Formula, Symmetry, System, Functional, Average outward relaxation of the first-neighbor shell around the defect [Å], Maximum host-atom displacement [Å]
Pb3SnTe4, Pm-3m, "neutral lead-site vacancy (V_Pb), 32-atom simulation cell", PBEsol, -0.023, 0.051